{"compound": "(0001)-oriented β-Si3N4 with 6.0 NH2 and 6.0 NH surface species per nm²", "system": "band of the rock of NH2 bonded to Si (mixed with the bend of NH bonded to two Si; the lower in wavenumber of 2 such; one mode per cell) at the reacting site before the step N-MoF5* + NH3 → N-MoF4(NH2)* + HF (earlier: MoF6 binds at N-H and loses F as HF; one surface proton had also moved), supercell cross-section 1.5 nm²", "method": "PBEsol", "remark": "not checked against measurements", "IR intensity per cell from the dynamic dipole normal to the surface [km/mol]": 1.0}
{"compound": "α-cristobalite SiO2(101) surface with 4.9 single silanol groups per nm²", "system": "band of the umbrella of CH3 bonded to N (4 modes per cell) at the reacting site after the step O-Mo(NMe2)3* → O-MoH(NMe2)2* + MeN=CH2 (earlier: Mo(NMe2)4 binds at O-H and loses NMe2 as HNMe2), supercell cross-section 1.6 nm²", "method": "PBEsol", "remark": "not checked against measurements; the product may have lower forms; rough, from few k-points", "total in-plane IR intensity per cell (both components added) [km/mol]": 17}
{"compound": "clean, 2×1-reconstructed (001) face of silicon", "system": "band of the rock of BH2 bonded to C and Si (mixed with the antisymmetric Si-C stretch of C bonded to B and three Si; one mode per cell) at the reacting site after the step BH3(g) → BH2* + H* (at the two atoms of one dimer (bare Si and bare C)), supercell cross-section 2.4 nm²", "method": "r²SCAN+rVV10", "remark": "not checked against measurements; the product may have lower forms", "IR intensity per cell from the dynamic dipole normal to the surface [km/mol]": 0.0}
{"compound": "amorphous InGaZnO4 with 6.9 OH per nm²", "system": "band of the symmetric C-H stretch of CH3 bonded to N (2 modes per cell) at the reacting site before the step O-H* + O-SiMe2(NMe2)* → (O)2SiMe2* + HNMe2 (earlier: SiMe2(NMe2)2 binds at O-H and loses NMe2 as HNMe2), 1.2 nm² cell", "method": "PBEsol", "remark": "not checked against measurements; one small patch, and a learned potential made the glass", "IR intensity per cell from the dynamic dipole normal to the surface [km/mol]": 23}